First-principles data

Task: estimate the r²SCAN result for Zn4In3HgAl4 (I4mm) (remark: doubtful).
Answer: electronic density of states near the Fermi level (within about 0.4 eV) 0.301 states/eV per atom

Q: What does GGA-PBEsol give for ordered Ru5Si0.5Ge0.5 (C2/m)?
A: The electronic density of states near the Fermi level (within about 0.4 eV) is 1.044 states/eV per atom, the shear modulus (VRH average) is 87.35 GPa, the isotropic Young's modulus in the Voigt–Reuss–Hill (VRH) scheme is 238.3 GPa, the Γ-point frequency of the computational cell's topmost phonon branch is 264.4 1/cm, the Poisson's ratio ν_H in the Hill approximation is 0.364 and the polycrystalline P-wave velocity is 5.971 km/s.

Q: What does mTASK give for Au3Nb4 (P6/mmm)?
A: The electronic density of states near the Fermi level (within about 0.4 eV) is 0.809 states/eV per atom.

Task: estimate the HSE result for AlCo2Hf (I4/mmm).
Answer: electronic density of states near the Fermi level (within about 0.4 eV) 0.511 states/eV per atom, spin polarization ratio near the Fermi energy -27.02 % and largest atomic spin magnetic moment 1.681 μ_B

Task: estimate the PBEsol+SOC result for Hf8Co2MgAg (I4/mmm).
Answer: electronic density of states near the Fermi level (within about 0.4 eV) 0.737 states/eV per atom, largest atomic spin magnetic moment 0.653 μ_B and largest orbital moment magnitude on any atom 0.049 μ_B

Q: What does r²SCAN+D3(BJ)-ATM give for In2La4Ca2SO (I4/mmm)?
A: The electronic density of states near the Fermi level (within about 0.4 eV) is 0.556 states/eV per atom.

Q: What does r²SCAN give for ordered Ba0.5Sr0.5Bi5 (C2/m) (sheared by +2.25% between the [010] and [100] axes) (remark: doubtful: it relaxed to a cell whose proportions differ from the given one's by over 8%)?
A: The electronic density of states near the Fermi level (within about 0.4 eV) is 0.425 states/eV per atom, the E_strain is 0.614 meV per atom and the shear stress component is 0.252 GPa.

Q: What does OFR2 give for MoCrTi (Imma)?
A: The electronic density of states near the Fermi level (within about 0.4 eV) is 0.691 states/eV per atom and the ΔH_mix relative to TiCr2 (Fd-3m) and TiMo2 (Fd-3m) is 31.85 meV per atom.

Q: What does DFT-LDA give for orthorhombic B19 nitinol?
A: The electronic density of states near the Fermi level (within about 0.4 eV) is 1.109 states/eV per atom.

Task: estimate the GGA-PBEsol result for SnIn5Ni6 (R32) (sheared by +2.25% between the [0001] and [1-100] axes).
Answer: electronic density of states near the Fermi level (within about 0.4 eV) 0.542 states/eV per atom, E_strain 1.352 meV per atom and shear stress component 1.133 GPa

Q: What does PBEsol+SOC give for Ni4BaO8 (R-3m)?
A: The electronic density of states near the Fermi level (within about 0.4 eV) is 0.607 states/eV per atom, the largest atomic spin magnetic moment is 1.068 μ_B and the largest orbital moment magnitude on any atom is 0.081 μ_B.

Task: estimate the HSE result for Rh6LiSi4 (P-6m2).
Answer: electronic density of states near the Fermi level (within about 0.4 eV) 0.289 states/eV per atom

Q: What does rev-vdW-DF2 give for Ga2PtZr (Cmcm)?
A: The electronic density of states near the Fermi level (within about 0.4 eV) is 0.418 states/eV per atom.

Task: estimate the optB88-vdW result for ordered Sr0.5Ca0.5N2 (C2).
Answer: electronic density of states near the Fermi level (within about 0.4 eV) 0.480 states/eV per atom

Task: estimate the GGA-PBEsol result for PtCd (P4/mmm).
Answer: electronic density of states near the Fermi level (within about 0.4 eV) 0.267 states/eV per atom and Γ-point frequency of the computational cell's topmost phonon branch 176.1 1/cm

Task: estimate the GGA-PBEsol result for Al2CuHf (C2/m).
Answer: electronic density of states near the Fermi level (within about 0.4 eV) 0.380 states/eV per atom